First-principles data

* In4Ga3AlN8 (space group P-4, No. 81), Al_In (q = 0) (site 1 of 3), 32-atom supercell, referenced to the pure elements: GGA-PBE formation energy -2.78 eV
* α-gallium telluride, sheet, 1-layer-thick film: HSE06@PBE electron affinity 3.26 eV